Computed values

At the PBEsol+SOC level, thorium osmium hydride (ThOsH6) (R-3m) (at 4 GPa) shows a lowest optical phonon at the zone centre (negative if imaginary) of 82.30 cm⁻¹.

At the HSE06 level, cesium yttrium indium chloride (CsYIn2Cl6) (R3) shows an electron effective mass of 1.11 electron masses.